Task: estimate the RPBE//rev-vdW-DF2 result for CHOH adsorbed on Ru(0001) precovered with 1.3 dmpd per nm² (1.59 nm² cell, dmpd: 2,4-dimethylpentadienyl) (remark: the same calculation in rev-vdW-DF2 missed its lab check on clean surfaces; an adsorbed state may be short-lived; the clean surface's cell may differ in width).
Answer: E_ads − E_ads(clean surface), positive if weaker 0.22 eV

Q: What does PBEsol on rescaled r2SCAN geometries give for a free-standing (111) slab, 3.95 nm thick, of elemental rhodium [Fm3̄m, #225] (18 atomic layers, 300 K, current along [1-21]) (remark: not checked against measurements; functionals differ widely on its moments)?
A: The conductance per unit width in the ballistic limit (Fermi energy shifted by -0.2 eV) is 95.4 G₀/nm, the conductance per unit width in the ballistic limit (Fermi energy shifted by -0.1 eV) is 92.8 G₀/nm, the conductance per unit width in the ballistic limit (Fermi energy shifted by +0.1 eV) is 93.2 G₀/nm and the conductance per unit width in the ballistic limit (Fermi energy shifted by +0.2 eV) is 93.2 G₀/nm.

Q: What does harmonic transition-state theory on optB88-vdW//rev-vdW-DF2 give for the decomposition of adsorbed SiH₂N(C(CH₃)(NCH₃))(CH₃) to adsorbed N,N'-dimethylacetamidinate and adsorbed SiH₂ over the Co/Si-terminated (110) surface of CoSi₂ (Me-amd: N,N'-dimethylacetamidinate) (remark: the same calculation in rev-vdW-DF2 missed its lab check on barriers)?
A: The log10 k_fwd (s⁻¹) at 200 °C is 8.3, the log10 k_fwd (s⁻¹) at 300 °C is 9.2, the log10 k_fwd (s⁻¹) at 400 °C is 9.9 and the log10 of the backward rate constant in site⁻¹ s⁻¹ at 300 °C and unit coverages is 7.6.

Task: estimate the harmonic transition-state theory on r2SCAN+rVV10//rev-vdW-DF2 result for Co(CO)₂(NO)* → Co(CO)₂* + NO* on Al/Co-terminated CoAl(110) (remark: the same calculation in rev-vdW-DF2 missed its lab check on barriers; a ligand is bound by another atom than usual; the energy of spin polarization is rev-vdW-DF2's; the slab's lower magnetic state isn't used).
Answer: log10 of the backward rate constant in site⁻¹ s⁻¹ at 300 °C and unit coverages 4.6

Task: estimate the ωB97X-D3(BJ) result for the WOF₄ + SiH₂I₂ → WOF₃I + SiH₂FI ligand-exchange transition state in the gas phase (singlet path).
Answer: distance between the Si and F atoms of the bond being made 1.78 Å and Mayer's bond order for the nascent silicon-fluorine bond 0.63

Task: estimate the optB88-vdW on rev-vdW-DF2 geometries result for an ordered monolayer of the phosphonic acid C6H7O3P (R-PO(OH)2 → RPO3* + H2, R = phenyl) on clean Al(111) (4.15 molecules per nm², 2 per cell) (remark: this kind of calculation missed its lab check; such changes were mostly too negative; noisy by about 0.05 eV; a thicker slab binds a little more weakly).
Answer: coating-induced work function change -1.20 eV

Q: What does r²SCAN give for interstitial P in amorphous Ru₈₀P₂₀ (relaxed from the largest voids, mean over sites) (remark: a learned potential made the glass)?
A: The electrons lost by P at its resting site (Bader analysis) is -0.07 e, the V_B(P), relaxed site is 11.7 Å^3, the magnetic moment of P at its equilibrium site is 0 Bohr magnetons and the minimum interatomic distance to P at its resting site is 2.21 Å.

Task: estimate the ωB97X-D3(BJ) result for gaseous ScCp2(SH) (name: bis(cyclopentadienyl)(sulfanyl)scandium).
Answer: net atomic charge of scandium in the Hirshfeld scheme 0.40 e, net Hirshfeld charge per cyclopentadienyl (Cp) ligand -0.05 e and hydrosulphide ligand charge (Hirshfeld) -0.29 e

Task: estimate the r2SCAN molecular dynamics result for the recoil ejection of WCl from the surface of initially bare W(110), then modified (added Cl: 3.5 per nm²) (kick along the outward normal to the group WCl as a whole with ligands that it shared with its neighbours, which has 10 W-W and 2 Cl-W bonds to the surface and whose W lies 1.91 Å below the highest atom, 0.85 nm² cell at 0 K, one trajectory after a recoil of 12.74 eV).
Answer: F_restoring on WCl at t = 159.84 fs 1.67 eV/Å, F_restoring on WCl at t = 208.24 fs 0.84 eV/Å and F_restoring on WCl at t = 261.83 fs 0.29 eV/Å

Task: estimate the B3LYP-D4/C-PCM result for the second transition state in the aqueous oxidation of the Si-C bond of Si(OSiH3)(OH)2-CH3 (a cluster model of a low-k organosilicate) by H2O2 with F⁻ (3 further explicit waters, etchant at 1 mol/L, its parts already together, multistep oxidation; at this point: C-O forms, Si-C breaks, O-O breaks and 2 H transfers).
Answer: distance between the central Si and the leaving C 2.015 Å and magnitude of the unstable-mode frequency 559 cm-1

Q: What does ωB97M-V/C-PCM//B3LYP-D4 give for aqueous-phase rupture of the Al–N linkage in Al(OH)₂(H₂O)-NHAl(OH)₂(H₂O), a cluster mimicking AlN, by HF₂⁻ in the presence of NH₄⁺ (3 further explicit waters, etchant at 1 mol/L, its parts already together, a path on which the metal first binds the new group) (remark: this method missed its lab check; includes the metal's uptake of water; the metal may hold too few waters; forms with a further bridge, which can be much lower, were left out)?
A: The free energy of the Al–F bond-forming transition state TS1 relative to the isolated reactants at 25 °C is -6.8 kJ mol⁻¹, the free-energy difference at 25 °C (first intermediate, with the bond intact and a non-water entering group attached to the metal, minus separated reactants) is -56.4 kJ mol⁻¹ and the ΔG(separated reactants → transition state 2) for forming the Al–F bond at 25 °C is -27.7 kJ mol⁻¹.

Q: What does LAK on r2SCAN geometries give for an O atom (bonded to 2 Ga and 1 Zn; to 1 In, 2 Ga and 1 Zn without the defect; 3.96 Å from the defect) at an O vacancy (charge +2; the missing O was bonded to 1 In and 3 Zn; nearest metals Zn at 2.0 Å, Zn at 2.5 Å, In at 2.5 Å, Zn at 2.9 Å and Zn at 3.2 Å) in reduced-density amorphous InGaZnO₄ (ρ = 4.75 g cm⁻³) (remark: such values missed their lab check; a learned potential made the glass)?
A: The ¹⁷O C_Q is 2.32 MHz.